Computed values

Crystal, Symmetry, System, Functional, Remark, Result
beta-Si₃N₄, -, "vacancy–C defect pair (VN–CSi), charge -2, spin 1/2, on the N site with 3 Si at a mean 1.74 Å, about C1 symmetry, nucleus: N with 2 Si at 1.62 Å, 2.71 Å from the atom with the most spin", PBEsol on HSE06 geometries, -, a_iso(¹⁴N) 8.58 MHz; b(¹⁴N) in A∥ = a + 2b 1.06 MHz; ¹⁴N quadrupole coupling constant e²qQ/h 0.81 MHz; ∫(ρ↑ − ρ↓) dV over the atom's Voronoi cell 0.028 electrons
wurtzite GaN, P63mc, "As on Ga's site, charge +1, spin 1/2, about C3v symmetry, nucleus: N with 3 Ga at 1.93 Å and 1 As at 2.16 Å, with the most spin", r2SCAN on HSE06 geometries, this charge is never the stable one; in a test radical the isotropic part was over 25% off the all-electron value, a_iso(¹⁴N) 107 MHz; b(¹⁴N) in A∥ = a + 2b 16.8 MHz